Task: estimate the PET-OMat-S (machine-learned potential) result for La$_{2}$CoNi$_{5}$Cu$_{4}$ in Cmmm.
Answer: Hill shear modulus 48.80 GPa, Young's modulus E in the Hill approximation 128.8 GPa, maximum zone-centre vibrational frequency of the computational cell 290.8 cm^-1, ΔE$_{mix}$ vs. P6/mmm LaNi$_{3}$Cu$_{2}$ and P6/mmm LaCo$_{3}$Cu$_{2}$ 13.39 meV per atom, VRH Poisson's ratio 0.320 and polycrystalline longitudinal elastic wave velocity v$_{l}$ 4.717 km s⁻¹

Task: estimate the PET-OMAD-S (machine-learned potential) result for CaCdC$_{2}$N$_{4}$ in R$\bar{3}$m (periodic 1/1 multilayer).
Answer: Hill shear modulus 19.24 GPa, Young's modulus E in the Hill approximation 53.54 GPa, single-crystal elastic constant C11 104.3 GPa, single-crystal elastic constant C12 48.81 GPa, single-crystal elastic constant C13 65.50 GPa and single-crystal elastic constant C33 224.0 GPa

Q: What does PET-OMat-S (machine-learned potential) give for Co$_{3}$ZnAl$_{2}$ in P4/mmm?
A: The Hill shear modulus is 102.9 GPa, the Young's modulus E in the Hill approximation is 256.9 GPa, the single-crystal elastic constant C11 is 264.7 GPa, the single-crystal elastic constant C12 is 123.3 GPa, the single-crystal elastic constant C13 is 124.2 GPa and the single-crystal elastic constant C33 is 258.7 GPa.

Q: What does PET-OMAD-S (machine-learned potential) give for Hf$_{3}$TiBi$_{2}$P$_{2}$ in P3m1?
A: The Hill shear modulus is 59.39 GPa, the Young's modulus E in the Hill approximation is 151.9 GPa, the single-crystal elastic constant C11 is 168.0 GPa, the single-crystal elastic constant C12 is 73.85 GPa, the single-crystal elastic constant C13 is 95.64 GPa and the single-crystal elastic constant C33 is 167.1 GPa.

Q: What does PET-OMAD-S (machine-learned potential) give for RbY2InS4 in P-6m2?
A: The Hill shear modulus is 26.34 GPa, the Young's modulus E in the Hill approximation is 66.47 GPa, the single-crystal elastic constant C11 is 82.29 GPa, the single-crystal elastic constant C12 is 28.43 GPa, the single-crystal elastic constant C13 is 27.72 GPa and the single-crystal elastic constant C33 is 86.33 GPa.

Task: estimate the PBEsol result for PtIr$_{2}$Cu in P4/mmm.
Answer: Hill shear modulus 120.9 GPa, Young's modulus E in the Hill approximation 318.6 GPa, single-crystal elastic constant C11 479.1 GPa, single-crystal elastic constant C12 185.6 GPa, single-crystal elastic constant C13 245.5 GPa and single-crystal elastic constant C33 332.2 GPa

Q: What does PBEsol give for La$_{2}$CaTiO$_{6}$ in R$\bar{3}$?
A: The Hill shear modulus is 50.45 GPa, the Young's modulus E in the Hill approximation is 133.1 GPa, the single-crystal elastic constant C11 is 237.4 GPa, the single-crystal elastic constant C12 is 98.23 GPa and the single-crystal elastic constant C13 is 58.87 GPa.

Task: estimate the SevenNet-0 (machine-learned potential) result for MgRuGa in I4mm.
Answer: Hill shear modulus 35.41 GPa, Young's modulus E in the Hill approximation 92.60 GPa, single-crystal elastic constant C11 158.4 GPa, single-crystal elastic constant C12 98.85 GPa, single-crystal elastic constant C13 53.44 GPa and single-crystal elastic constant C33 76.54 GPa

Task: estimate the PET-OMAD-S (machine-learned potential) result for GaAl$_{2}$PAs$_{2}$ in P3m1.
Answer: Hill shear modulus 38.28 GPa, Young's modulus E in the Hill approximation 97.35 GPa, single-crystal elastic constant C11 130.7 GPa, single-crystal elastic constant C12 45.94 GPa, single-crystal elastic constant C13 37.08 GPa and single-crystal elastic constant C33 137.8 GPa

Q: What does SevenNet-0 (machine-learned potential) give for Hg$_{2}$SnGeAs$_{4}$ in I$\bar{4}$?
A: The Hill shear modulus is 11.60 GPa, the Young's modulus E in the Hill approximation is 32.13 GPa, the single-crystal elastic constant C11 is 60.01 GPa, the single-crystal elastic constant C12 is 40.38 GPa, the single-crystal elastic constant C13 is 40.54 GPa and the single-crystal elastic constant C33 is 56.18 GPa.

Task: estimate the PET-MAD-S 1.6 (machine-learned potential) result for Pb$_{4}$CdSnTe$_{6}$ in P$\bar{3}$m1.
Answer: Hill shear modulus 17.48 GPa, Young's modulus E in the Hill approximation 45.76 GPa, single-crystal elastic constant C11 58.74 GPa, single-crystal elastic constant C12 28.60 GPa, single-crystal elastic constant C13 31.63 GPa and single-crystal elastic constant C33 57.93 GPa

Q: What does PET-OMAD-S (machine-learned potential) give for InZnGaAl$_{2}$ in I4mm?
A: The Hill shear modulus is 18.88 GPa, the Young's modulus E in the Hill approximation is 51.32 GPa, the single-crystal elastic constant C11 is 78.09 GPa, the single-crystal elastic constant C12 is 54.25 GPa, the single-crystal elastic constant C13 is 42.98 GPa and the single-crystal elastic constant C33 is 111.1 GPa.

Task: estimate the HSE06 result for Ba$_{2}$N$_{2}$F in C2/c.
Answer: Hill shear modulus 18.71 GPa, Young's modulus E in the Hill approximation 47.42 GPa, VRH Poisson's ratio 0.267, polycrystalline longitudinal elastic wave velocity v$_{l}$ 3.332 km s⁻¹, transverse elastic wave velocity in the polycrystal 1.878 km s⁻¹ and Debye temperature from elastic wave velocities 228.6 K

Q: What does PET-OMat-S (machine-learned potential) give for Li$_{2}$RhO$_{2}$F in P$\bar{3}$m1?
A: The Hill shear modulus is 40.80 GPa, the Young's modulus E in the Hill approximation is 107.4 GPa, the single-crystal elastic constant C11 is 187.9 GPa, the single-crystal elastic constant C12 is 80.58 GPa, the single-crystal elastic constant C13 is 57.41 GPa and the single-crystal elastic constant C33 is 132.1 GPa.

Q: What does PET-MAD-S 1.6 (machine-learned potential) give for AlBAsSb in Pmm2?
A: The Hill shear modulus is 48.92 GPa, the Young's modulus E in the Hill approximation is 120.9 GPa, the VRH Poisson's ratio is 0.235, the estimated Vickers hardness (empirical correlation) is 7.387 GPa, the polycrystalline longitudinal elastic wave velocity v$_{l}$ is 5.471 km s⁻¹ and the transverse elastic wave velocity in the polycrystal is 3.219 km s⁻¹.

Task: estimate the PET-OMat-S (machine-learned potential) result for YCuS$_{2}$ in P2/m.
Answer: Hill shear modulus 35.52 GPa, Young's modulus E in the Hill approximation 90.54 GPa, VRH Poisson's ratio 0.274, polycrystalline longitudinal elastic wave velocity v$_{l}$ 5.104 km s⁻¹, transverse elastic wave velocity in the polycrystal 2.846 km s⁻¹ and Debye temperature from elastic wave velocities 344.7 K